Computed values

Task: estimate the r²SCAN result for MgZrIrIn in F-43m.
Answer: elastic constant C<sub>11</sub> 171 GPa, elastic constant C<sub>12</sub> 125 GPa and elastic constant C<sub>44</sub> 96.2 GPa

Task: estimate the r²SCAN result for La3Ni2Ga3 in C2/m.
Answer: elastic constant C<sub>44</sub> 32.8 GPa, elastic constant C<sub>55</sub> 12.7 GPa, elastic constant C<sub>66</sub> 46.5 GPa, elastic constant C<sub>15</sub> 8.5 GPa, elastic constant C<sub>25</sub> -0.1 GPa and elastic constant C<sub>35</sub> -6.5 GPa

Q: What does r²SCAN give for Sr2RhAg in Amm2?
A: The elastic constant C<sub>11</sub> is 60.1 GPa, the elastic constant C<sub>12</sub> is 24.3 GPa, the elastic constant C<sub>13</sub> is 31.7 GPa, the elastic constant C<sub>22</sub> is 56.8 GPa, the elastic constant C<sub>23</sub> is 26.7 GPa and the elastic constant C<sub>33</sub> is 57.0 GPa.

Q: What does r²SCAN give for PbPdDy in No. 189?
A: The elastic constant C<sub>11</sub> is 151 GPa, the elastic constant C<sub>12</sub> is 63.9 GPa, the elastic constant C<sub>13</sub> is 76.0 GPa, the elastic constant C<sub>33</sub> is 115 GPa and the elastic constant C<sub>44</sub> is 51.9 GPa.

Q: What does r²SCAN give for PtIr<sub>2</sub>V in No. 40?
A: The elastic constant C<sub>44</sub> is 187 GPa, the elastic constant C<sub>55</sub> is 129 GPa and the elastic constant C<sub>66</sub> is 132 GPa.

Task: estimate the r²SCAN result for CuBSe<sub>2</sub> in No. 12.
Answer: elastic constant C<sub>11</sub> 122 GPa, elastic constant C<sub>12</sub> 33.5 GPa, elastic constant C<sub>13</sub> 25.4 GPa, elastic constant C<sub>22</sub> 54.8 GPa, elastic constant C<sub>23</sub> 20.8 GPa and elastic constant C<sub>33</sub> 64.9 GPa

Q: What does r²SCAN give for AlBaGe in No. 187?
A: The elastic constant C<sub>11</sub> is 112 GPa, the elastic constant C<sub>12</sub> is 28.9 GPa, the elastic constant C<sub>13</sub> is 21.3 GPa, the elastic constant C<sub>33</sub> is 77.2 GPa and the elastic constant C<sub>44</sub> is 36.2 GPa.

Task: estimate the r2SCAN+rVV10 result for ordered WTe<sub>1.5</sub>Se<sub>0.5</sub> in No. 6.
Answer: elastic constant C<sub>11</sub> 181 GPa, elastic constant C<sub>12</sub> 50.6 GPa, elastic constant C<sub>13</sub> 15.2 GPa, elastic constant C<sub>22</sub> 131 GPa, elastic constant C<sub>23</sub> 13.9 GPa and elastic constant C<sub>33</sub> 29.3 GPa

Q: What does r²SCAN give for SrRu2Ge2 in I4/mmm?
A: The elastic constant C<sub>11</sub> is 189 GPa, the elastic constant C<sub>12</sub> is 56.0 GPa, the elastic constant C<sub>13</sub> is 48.0 GPa, the elastic constant C<sub>33</sub> is 102 GPa, the elastic constant C<sub>44</sub> is 54.5 GPa and the elastic constant C<sub>66</sub> is 78.6 GPa.

Q: What does r²SCAN give for ZrGe in Pnma?
A: The elastic constant C<sub>44</sub> is 49.0 GPa, the elastic constant C<sub>55</sub> is 77.9 GPa and the elastic constant C<sub>66</sub> is 128 GPa.

Task: estimate the r2SCAN+rVV10 result for C<sub>18</sub>H<sub>10</sub>F<sub>2</sub>N<sub>2</sub>O<sub>4</sub> in No. 2.
Answer: elastic constant C<sub>45</sub> 2.7 GPa, elastic constant C<sub>46</sub> -1.7 GPa and elastic constant C<sub>56</sub> -1.5 GPa

Q: What does r²SCAN give for Cu<sub>3</sub>IrCa<sub>2</sub> in No. 166?
A: The elastic constant C<sub>11</sub> is 147 GPa, the elastic constant C<sub>12</sub> is 69.6 GPa, the elastic constant C<sub>13</sub> is 72.8 GPa, the elastic constant C<sub>33</sub> is 178 GPa, the elastic constant C<sub>44</sub> is 45.0 GPa and the elastic constant C<sub>14</sub> is 10.2 GPa.

Task: estimate the r²SCAN result for RbHIF<sub>7</sub> in No. 2.
Answer: elastic constant C<sub>44</sub> 6.0 GPa, elastic constant C<sub>55</sub> 8.5 GPa, elastic constant C<sub>66</sub> 9.0 GPa, elastic constant C<sub>14</sub> -1.9 GPa, elastic constant C<sub>15</sub> 3.1 GPa and elastic constant C<sub>16</sub> -0.6 GPa

Task: estimate the r²SCAN result for MnAu2Sn6 in Immm.
Answer: elastic constant C<sub>11</sub> 88.4 GPa, elastic constant C<sub>12</sub> 50.1 GPa, elastic constant C<sub>13</sub> 60.0 GPa, elastic constant C<sub>22</sub> 99.1 GPa, elastic constant C<sub>23</sub> 51.1 GPa and elastic constant C<sub>33</sub> 80.5 GPa

Task: estimate the r²SCAN result for MoEuSr<sub>2</sub>O<sub>6</sub> in No. 14.
Answer: elastic constant C<sub>44</sub> 61.2 GPa, elastic constant C<sub>55</sub> 51.5 GPa, elastic constant C<sub>66</sub> 66.4 GPa, elastic constant C<sub>15</sub> -3.4 GPa, elastic constant C<sub>25</sub> 9.6 GPa and elastic constant C<sub>35</sub> -10.8 GPa

Q: What does r2SCAN+U+rVV10 give for Ni(NO<sub>3</sub>)<sub>2</sub>·2H<sub>2</sub>O in No. 14?
A: The elastic constant C<sub>44</sub> is 28.9 GPa, the elastic constant C<sub>55</sub> is 27.8 GPa, the elastic constant C<sub>66</sub> is 17.5 GPa, the elastic constant C<sub>15</sub> is 4.7 GPa, the elastic constant C<sub>25</sub> is -2.8 GPa and the elastic constant C<sub>35</sub> is 2.6 GPa.

Task: estimate the r2SCAN+rVV10 result for La<sub>6</sub>Ge<sub>3</sub>SeS<sub>2</sub> in No. 12.
Answer: elastic constant C<sub>46</sub> -11.0 GPa

Task: estimate the r²SCAN result for Ca2Pt3Sn5 in Pnma.
Answer: elastic constant C<sub>44</sub> 41.8 GPa, elastic constant C<sub>55</sub> 38.0 GPa and elastic constant C<sub>66</sub> 47.9 GPa

Q: What does r²SCAN give for Al<sub>3</sub>Ir<sub>4</sub>Hf in No. 123?
A: The elastic constant C<sub>11</sub> is 376 GPa, the elastic constant C<sub>12</sub> is 169 GPa, the elastic constant C<sub>13</sub> is 185 GPa, the elastic constant C<sub>33</sub> is 344 GPa, the elastic constant C<sub>44</sub> is 115 GPa and the elastic constant C<sub>66</sub> is 179 GPa.

Task: estimate the r²SCAN result for K2Cu5(OH)4Cl8·2H2O in Pc.
Answer: elastic constant C<sub>44</sub> 9.1 GPa, elastic constant C<sub>55</sub> 10.7 GPa, elastic constant C<sub>66</sub> 9.2 GPa, elastic constant C<sub>15</sub> -0.5 GPa, elastic constant C<sub>25</sub> 0.5 GPa and elastic constant C<sub>35</sub> 0.0 GPa

Q: What does r²SCAN give for Sr2Ni5Si4 in C2/m?
A: The elastic constant C<sub>44</sub> is 54.2 GPa, the elastic constant C<sub>55</sub> is 31.5 GPa, the elastic constant C<sub>66</sub> is 31.0 GPa, the elastic constant C<sub>15</sub> is 4.3 GPa, the elastic constant C<sub>25</sub> is -7.6 GPa and the elastic constant C<sub>35</sub> is 17.8 GPa.

Q: What does r²SCAN give for InNbRu<sub>2</sub> in No. 123?
A: The elastic constant C<sub>11</sub> is 322 GPa, the elastic constant C<sub>12</sub> is 198 GPa, the elastic constant C<sub>13</sub> is 138 GPa, the elastic constant C<sub>33</sub> is 317 GPa, the elastic constant C<sub>44</sub> is 94.2 GPa and the elastic constant C<sub>66</sub> is 112 GPa.

Task: estimate the r²SCAN result for LaZn3 in Cmcm.
Answer: elastic constant C<sub>11</sub> 117 GPa, elastic constant C<sub>12</sub> 31.7 GPa, elastic constant C<sub>13</sub> 50.0 GPa, elastic constant C<sub>22</sub> 111 GPa, elastic constant C<sub>23</sub> 41.9 GPa and elastic constant C<sub>33</sub> 92.8 GPa

Q: What does r²SCAN give for Ga<sub>5</sub>Zn<sub>3</sub>Ca<sub>2</sub> in No. 115?
A: The elastic constant C<sub>11</sub> is 100 GPa, the elastic constant C<sub>12</sub> is 34.8 GPa, the elastic constant C<sub>13</sub> is 49.5 GPa, the elastic constant C<sub>33</sub> is 116 GPa, the elastic constant C<sub>44</sub> is 28.7 GPa and the elastic constant C<sub>66</sub> is 33.3 GPa.